DFT results

harmonic transition-state theory on rev-vdW-DF2 gives Al(C$_2$H$_5$)$_3$* → Al(C$_2$H$_5$)$_2$* + C$_2$H$_5$* on C$_2$H$_5$-precovered (4.0 nm⁻²) Al/Rh-terminated RhAl(110) (1.01 nm² surface supercell) (remark: this method missed its lab check on clean surfaces' barriers; it may split as it lands; the barrier may be too high, as the path starts above the reactants' lowest state; the layer rearranges into a higher form than its reference, and a lower one may exist; the saddle is mainly another motion than the bond's breaking; may be too fast, as any rise to the separated fragments isn't counted) a log10 of the forward rate constant in s⁻¹ (200 °C) of 4.5, a log10 of the forward rate constant in s⁻¹ (300 °C) of 5.9 and a log10 of the forward rate constant in s⁻¹ (400 °C) of 6.9.
harmonic transition-state theory on RPBE//rev-vdW-DF2 gives the decomposition of adsorbed Al(acac)Cl to adsorbed Al(acac) and an adsorbed chlorine atom on the Al/Ru-terminated (110) surface of RuAl (acac: acetylacetonate) a log10 of the forward rate constant in s⁻¹ (200 °C) of 13.0, a log10 of the forward rate constant in s⁻¹ (300 °C) of 13.1, a log10 of the forward rate constant in s⁻¹ (400 °C) of 13.1 and a log10 of the backward rate constant in s⁻¹ (300 °C, per site at unit coverages) of 7.1.
harmonic transition-state theory on r²SCAN+rVV10//rev-vdW-DF2 predicts that HCOOH* dissociation to HCOO* and H* on Rh(211) with 1.7 preadsorbed methylcyclopentadienyl groups per nm² (1.78 nm² surface supercell) (remark: the same calculation in rev-vdW-DF2 missed its lab check on clean surfaces' barriers; the layer has a lower arrangement that the search missed; the slab's lower magnetic state isn't used) has a log10 of the forward rate constant in s⁻¹ (200 °C) of 12.1, a log10 of the forward rate constant in s⁻¹ (300 °C) of 12.2, a log10 of the forward rate constant in s⁻¹ (400 °C) of 12.4 and a log10 of the backward rate constant in s⁻¹ (300 °C, per site at unit coverages) of 1.9.
harmonic transition-state theory on optB88-vdW//rev-vdW-DF2 predicts that the reaction Al(dmap)I2* → Al(dmap)I* + I* on Al/Ni-terminated NiAl(110) (dmap: 1-dimethylamino-2-propoxide) (remark: the same calculation in rev-vdW-DF2 missed its lab check on barriers; a bond is so stretched that an adsorbate may be little more than its pieces; the barrier may be too low, as DFT didn't follow the whole path) has a log10 of the forward rate constant in s⁻¹ (200 °C) of 12.3, a log10 of the forward rate constant in s⁻¹ (300 °C) of 12.3 and a log10 of the forward rate constant in s⁻¹ (400 °C) of 12.3.
harmonic transition-state theory on r²SCAN+rVV10//rev-vdW-DF2 gives the reaction Mo(C6H6)2* + O* → Mo(cyclo[CCHCHCHCHCH])(C6H6)* + OH* on Mo(321) precovered with 10.8 O per nm² (1.67 nm² surface supercell) (remark: the same calculation in rev-vdW-DF2 missed its lab check on clean surfaces' barriers; includes a transfer of charge that depends on the cell, and is probably overstated; an adsorbed state may be short-lived; it may split as it lands; the barrier may be too high, as the path starts above the reactants' lowest state; may be too fast, as any rise to the separated fragments isn't counted) a log10 of the forward rate constant in s⁻¹ (200 °C, per site at unit coverages) of -11.3, a log10 of the forward rate constant in s⁻¹ (300 °C, per site at unit coverages) of -7.3 and a log10 of the forward rate constant in s⁻¹ (400 °C, per site at unit coverages) of -4.5.
harmonic transition-state theory on RPBE//rev-vdW-DF2 gives HBr* → Br* + H* bond scission on Al-terminated Al$_3$Ta (110) pre-covered with 7.2 Br nm⁻² (1.4 nm² surface supercell) (remark: the surface itself rearranges; the layer has a lower arrangement that the search missed; may include a further rebuilding of the surface; the saddle is mainly another motion than the bond's breaking) a log10 of the forward rate constant in s⁻¹ (200 °C) of 2.3, a log10 of the forward rate constant in s⁻¹ (300 °C) of 4.0 and a log10 of the forward rate constant in s⁻¹ (400 °C) of 5.1.
harmonic transition-state theory on r²SCAN+rVV10//rev-vdW-DF2 predicts that the decomposition HCOOH* → HCO* + OH* at 1.9 (Cp) nm⁻² precoverage on Ir(111) (1.61 nm² surface supercell) (remark: the same calculation in rev-vdW-DF2 missed its lab check on clean surfaces' barriers; the layer has a lower arrangement that the search missed) has a log10 of the forward rate constant in s⁻¹ (200 °C) of 9.3, a log10 of the forward rate constant in s⁻¹ (300 °C) of 9.7, a log10 of the forward rate constant in s⁻¹ (400 °C) of 10.0 and a log10 of the backward rate constant in s⁻¹ (300 °C, per site at unit coverages) of 8.8.
harmonic transition-state theory on r²SCAN+rVV10//rev-vdW-DF2 predicts that the TiSi$_2$(131) surface step SiH$_3$I(ad) → SiH$_3$(ad) + I(ad) (Strukturbericht C54, Si/Ti-terminated, cell edges a < b < c) (remark: the same calculation in rev-vdW-DF2 missed its lab check on barriers; it probably has a faster way to split; no saddle, as the path falls straight to the products) has a log10 of the forward rate constant in s⁻¹ (200 °C) of 13.0, a log10 of the forward rate constant in s⁻¹ (300 °C) of 13.1, a log10 of the forward rate constant in s⁻¹ (400 °C) of 13.1, a log10 of the backward rate constant in s⁻¹ (300 °C, per site at unit coverages) of 2.2 and a log10 of the reaction probability per collision from the gas (300 °C) of 0.0.
harmonic transition-state theory on optB88-vdW//rev-vdW-DF2 gives the reaction Ru(C6H6)(chd)* → Ru(cyclo[CH2CHCHCHCHCH])(C6H6)* + H* on Ru(10-15) precovered with 5.9 O per nm² (1.69 nm² cell, chd: 1,3-cyclohexadiene) (remark: the same calculation in rev-vdW-DF2 missed its lab check on clean surfaces' barriers; the layer rearranges into a higher form than its reference, and a lower one may exist; an adsorbate's ring lies on the surface, and has nearly left its metal; the barrier may be far too high, as the path may not begin at the reactant's lowest pose; the search may have missed a lower arrangement of the layer; the barrier may be too low, as DFT didn't follow the whole path; may be too fast, as any rise to the separated fragments isn't counted) a log10 of the forward rate constant in s⁻¹ (200 °C) of 9.3, a log10 of the forward rate constant in s⁻¹ (300 °C) of 10.1 and a log10 of the forward rate constant in s⁻¹ (400 °C) of 10.7.
harmonic transition-state theory on rev-vdW-DF2 gives the reaction NiCp(NO)* → Ni(NO)* + (Cp)* on Si-terminated NiSi2(111) precovered with 7.8 Cl per nm² (1.15 nm² cell) (remark: this method missed its lab check on clean surfaces' barriers; an adsorbed state may be short-lived; the surface itself rearranges; the layer rearranges into a higher form than its reference, and a lower one may exist; only an estimate, as no saddle converged; may be too fast, as any rise to the separated fragments isn't counted) a log10 of the forward rate constant in s⁻¹ (200 °C) of -1.2, a log10 of the forward rate constant in s⁻¹ (300 °C) of 0.7 and a log10 of the forward rate constant in s⁻¹ (400 °C) of 2.0.
harmonic transition-state theory on r²SCAN+rVV10//rev-vdW-DF2 gives the reaction SiH4* + Cl* → SiH3* + HCl* on Ni-terminated δ-Ni2Si(100) (axes b < a < c) precovered with 5.7 Cl per nm² (1.05 nm² surface supercell) (remark: the same calculation in rev-vdW-DF2 missed its lab check on clean surfaces' barriers; the barrier may be too high, as the path starts above the reactants' lowest state) a log10 of the forward rate constant in s⁻¹ (200 °C, per site at unit coverages) of -5.2, a log10 of the forward rate constant in s⁻¹ (300 °C, per site at unit coverages) of -1.9 and a log10 of the forward rate constant in s⁻¹ (400 °C, per site at unit coverages) of 0.4.
harmonic transition-state theory on rev-vdW-DF2 predicts that the reaction Hf(N(CH3)2)(Cp)* → Hf(N(CH3)2)* + (Cp)* on Si-terminated HfSi(210) (axes b < c < a) (remark: this method missed its lab check on barriers; the saddle has no imaginary mode on a rigid slab; a much lower path may exist) has a log10 of the forward rate constant in s⁻¹ (200 °C) of -9.6, a log10 of the forward rate constant in s⁻¹ (300 °C) of -5.7, a log10 of the forward rate constant in s⁻¹ (400 °C) of -3.0 and a log10 of the backward rate constant in s⁻¹ (300 °C, per site at unit coverages) of 6.8.
harmonic transition-state theory on optB88-vdW//rev-vdW-DF2 gives SiF$_3$N(CH$_3$)$_2$(ads) → N(CH$_3$)$_2$(ads) + SiF$_3$(ads) on mixed-terminated (Co/Si) CoSi$_2$(110) (remark: the same calculation in rev-vdW-DF2 missed its lab check on barriers; a lower path, on which other bonds change too, may exist) a log10 of the forward rate constant in s⁻¹ (200 °C) of 4.2, a log10 of the forward rate constant in s⁻¹ (300 °C) of 5.6, a log10 of the forward rate constant in s⁻¹ (400 °C) of 6.6, a log10 of the backward rate constant in s⁻¹ (300 °C, per site at unit coverages) of -1.0 and a log10 of the reaction probability per collision from the gas (300 °C) of -6.7.
harmonic transition-state theory on RPBE//rev-vdW-DF2 predicts that the elementary step *Al(CH$_3$)$_2$ + *WCl$_6$ → *Al(CH$_3$)$_2$Cl + *WCl$_5$ on the W(110) surface (remark: no saddle was found on the path; further bonds break past the saddle) has a log10 of the forward rate constant in s⁻¹ (200 °C, per site at unit coverages) of 12.0, a log10 of the forward rate constant in s⁻¹ (300 °C, per site at unit coverages) of 12.1, a log10 of the forward rate constant in s⁻¹ (400 °C, per site at unit coverages) of 12.2 and a log10 of the backward rate constant in s⁻¹ (300 °C, per site at unit coverages) of -12.2.
harmonic transition-state theory on r²SCAN+rVV10//rev-vdW-DF2 predicts that the SiH$_3$N(CH$_3$)$_2$* → SiH$_2$N(CH$_3$)$_2$* + H* step on Si-terminated t-WSi$_2$(112) at a CH$_3$ precoverage of 4.8 nm⁻² (1.24 nm² surface supercell) (remark: the same calculation in rev-vdW-DF2 missed its lab check on clean surfaces' barriers; the surface itself rearranges; may be too fast, as any rise to the separated fragments isn't counted) has a log10 of the forward rate constant in s⁻¹ (200 °C) of -3.0, a log10 of the forward rate constant in s⁻¹ (300 °C) of -0.6, a log10 of the forward rate constant in s⁻¹ (400 °C) of 1.1 and a log10 of the reaction probability per collision from the gas (300 °C, if the layer doesn't block it) of -14.5.
harmonic transition-state theory on optB88-vdW//rev-vdW-DF2 predicts that surface decomposition of CH$_3$N(CH$_3$)CH$_2$CH$_2$NCH$_2$* to CH$_3$N(CH$_3$)CH$_2$CH$_2$NCH* + H* on the Al termination of Ni$_2$Al$_3$(10$\bar{1}$1) (remark: the same calculation in rev-vdW-DF2 missed its lab check on barriers) has a log10 of the forward rate constant in s⁻¹ (200 °C) of 6.8, a log10 of the forward rate constant in s⁻¹ (300 °C) of 7.9, a log10 of the forward rate constant in s⁻¹ (400 °C) of 8.7, a log10 of the backward rate constant in s⁻¹ (300 °C, per site at unit coverages) of 4.5 and a log10 of the reaction probability per collision from the gas (300 °C) of 0.0.
harmonic transition-state theory on rev-vdW-DF2 predicts that the reaction Mo((CH3)3CN)(N(CH3)2)2* → Mo((CH3)3CN)(N(CH3)2)* + N(CH3)2* on Si-terminated Mo5Si3(110) (remark: this method missed its lab check on barriers; the barrier may be too low, as DFT didn't follow the whole path) has a log10 of the forward rate constant in s⁻¹ (200 °C) of 12.4, a log10 of the forward rate constant in s⁻¹ (300 °C) of 12.5 and a log10 of the forward rate constant in s⁻¹ (400 °C) of 12.6.
harmonic transition-state theory on r²SCAN+rVV10//rev-vdW-DF2 gives the reaction Hf(HN(CH3)2)(N(CH3)2)2(NH2)(Cp)* → Hf(N(CH3)2)2(NH2)(Cp)* + HN(CH3)2* on Hf/N-terminated HfN(100) (remark: the same calculation in rev-vdW-DF2 missed its lab check on barriers; only an estimate, as no saddle converged) a log10 of the forward rate constant in s⁻¹ (200 °C) of 10.8, a log10 of the forward rate constant in s⁻¹ (300 °C) of 11.4, a log10 of the forward rate constant in s⁻¹ (400 °C) of 11.8 and a log10 of the backward rate constant in s⁻¹ (300 °C, per site at unit coverages) of 3.0.
harmonic transition-state theory on r²SCAN+rVV10//rev-vdW-DF2 gives the reaction CH3CCH* → CH3CC* + H* on Al/Cu-terminated θ-CuAl2(101) (remark: the same calculation in rev-vdW-DF2 missed its lab check on barriers) a log10 of the forward rate constant in s⁻¹ (200 °C) of -3.4, a log10 of the forward rate constant in s⁻¹ (300 °C) of -0.4, a log10 of the forward rate constant in s⁻¹ (400 °C) of 1.7, a log10 of the backward rate constant in s⁻¹ (300 °C, per site at unit coverages) of 3.7 and a log10 of the reaction probability per collision from the gas (300 °C) of -0.1.
harmonic transition-state theory on optB88-vdW//rev-vdW-DF2 gives the reaction Si3H8* → SiH3SiH2* + SiH3* on Ni/Si-terminated NiSi(111) precovered with 1.9 (EtCp) per nm² (1.54 nm² surface supercell) (remark: the same calculation in rev-vdW-DF2 missed its lab check on clean surfaces' barriers; the barrier may be too high, as the path starts above the reactants' lowest state; the saddle has no imaginary mode on a rigid slab; an earlier saddle may be higher) a log10 of the forward rate constant in s⁻¹ (200 °C) of 4.7, a log10 of the forward rate constant in s⁻¹ (300 °C) of 6.0, a log10 of the forward rate constant in s⁻¹ (400 °C) of 6.9, a log10 of the backward rate constant in s⁻¹ (300 °C, per site at unit coverages) of -7.7 and a log10 of the reaction probability per collision from the gas (300 °C, if the layer doesn't block it) of -6.0.
harmonic transition-state theory on optB88-vdW//rev-vdW-DF2 predicts that the elementary reaction AlCpCl2* → AlCl2* + (Cp)* at the Al/Co-terminated (110) face of CoAl (remark: the same calculation in rev-vdW-DF2 missed its lab check on barriers; an adsorbate's ring lies on the surface, and has nearly left its metal) has a log10 of the forward rate constant in s⁻¹ (200 °C) of 7.4, a log10 of the forward rate constant in s⁻¹ (300 °C) of 8.5 and a log10 of the forward rate constant in s⁻¹ (400 °C) of 9.3.
harmonic transition-state theory on r²SCAN+rVV10//rev-vdW-DF2 predicts that the reaction Ta(NH2)Cp2* → TaCp2* + NH2* on N-terminated ε-TaN(10-11) (remark: the same calculation in rev-vdW-DF2 missed its lab check on barriers) has a log10 of the forward rate constant in s⁻¹ (200 °C) of 7.5, a log10 of the forward rate constant in s⁻¹ (300 °C) of 8.3, a log10 of the forward rate constant in s⁻¹ (400 °C) of 8.9 and a log10 of the backward rate constant in s⁻¹ (300 °C, per site at unit coverages) of -2.2.
harmonic transition-state theory on r²SCAN+rVV10//rev-vdW-DF2 predicts that the reaction MoO2Cl2* → MoO2Cl* + Cl* on Si-terminated Mo3Si(110) precovered with 14.8 H per nm² (1.35 nm² cell) (remark: the same calculation in rev-vdW-DF2 missed its lab check on clean surfaces' barriers; the layer rearranges into a higher form than its reference, and a lower one may exist; an adsorbed state may be short-lived; may be too fast, as any rise to the separated fragments isn't counted) has a log10 of the forward rate constant in s⁻¹ (200 °C) of 7.4, a log10 of the forward rate constant in s⁻¹ (300 °C) of 8.3 and a log10 of the forward rate constant in s⁻¹ (400 °C) of 9.0.